Computed values

formula, symmetry, system, method, remark, result
rhombohedral Pb3SeSn2Te4, #166, +1.6% biaxial strain in the (11-20) plane, r2SCAN meta-GGA, -, "energy relative to the unstrained cell 4.464 meV/atom; mean in-plane stress, positive in tension 1.328 GPa"
rhombohedral Cl6LiNa2Rh, #146, +0.8% uniaxial strain along [0001], r2SCAN+rVV10+SOC, -, "energy relative to the unstrained cell 0.100 meV/atom; uniaxial stress, positive in tension 0.172 GPa"
MnTiF6, Fm-3m, "+2% uniaxial strain along [111], other dimensions held", MACE-MPA-0 (machine-learned potential), -, "energy relative to the unstrained cell 2.016 meV/atom; uniaxial stress, positive in tension 1.909 GPa"
chalcopyrite As2MgSi, #122, +1.5% biaxial strain in the (001) plane, SevenNet-l3i5+D3(BJ) (machine-learned potential), -, "energy relative to the unstrained cell 1.751 meV/atom; mean in-plane stress, positive in tension 0.809 GPa"
CaCdCu4O6, Pmm2, "+3% biaxial strain in the (100) plane, other dimensions held", r2SCAN meta-GGA, doubtful: two programs disagree under PBEsol, energy relative to the unstrained cell 10.06 meV/atom
cubic AlRu2Si, #225, +0.5% uniaxial strain along [110], PET-OMat-S (machine-learned potential), -, "energy relative to the unstrained cell 0.271 meV/atom; uniaxial stress, positive in tension 1.350 GPa"
rhombohedral Sb2Se2Te, #160, -1% uniaxial strain along [0001], rVV10, -, "energy relative to the unstrained cell 0.336 meV/atom; uniaxial stress, positive in tension -0.348 GPa"
orthorhombic InO4Ta, #65, +4.5% biaxial strain in the (001) plane, revTPSS, -, "energy relative to the unstrained cell 43.79 meV/atom; mean in-plane stress, positive in tension 12.09 GPa"
scheelite-type BaWO4, I41/a, +3% biaxial strain in the (001) plane, PET-OMat-S (machine-learned potential), -, "energy relative to the unstrained cell 8.789 meV/atom; mean in-plane stress, positive in tension 2.482 GPa"
2H-CSi, -, -1.5% uniaxial strain along [0001], SevenNet-0 (machine-learned potential), -, "energy relative to the unstrained cell 2.719 meV/atom; uniaxial stress, positive in tension -5.574 GPa"
tetragonal Cd2S4Si, #121, +1% uniaxial strain along [100], PET-OMat-S (machine-learned potential), -, "energy relative to the unstrained cell 0.225 meV/atom; uniaxial stress, positive in tension 0.281 GPa"
alpha-PbO2-type O2Ti, -, +1.8% shear strain between [001] and [100], GGA-PBEsol, -, energy relative to the unstrained cell 1.241 meV/atom; shear stress 2.177 GPa
orthorhombic Cu2GeS3, #44, "-2.25% uniaxial strain along [010], other dimensions held", HSE06 hybrid DFT, -, "energy relative to the unstrained cell 4.040 meV/atom; uniaxial stress, positive in tension -3.151 GPa"
monoclinic As2Nb, #12, "+1.5% biaxial strain in the (001) plane, other dimensions held", optPBE-vdW, -, "energy relative to the unstrained cell 7.216 meV/atom; mean in-plane stress, positive in tension 4.141 GPa"
trigonal Hg3S5Se3Zn5, #156, "+2.4% biaxial strain in the (0001) plane, other dimensions held", PET-OMAD-S (machine-learned potential), -, "energy relative to the unstrained cell 10.52 meV/atom; mean in-plane stress, positive in tension 2.960 GPa"
Al, -, "-3.6% uniaxial strain along [111], other dimensions held", PET-OMat-S (machine-learned potential), -, "energy relative to the unstrained cell 8.619 meV/atom; uniaxial stress, positive in tension -4.916 GPa"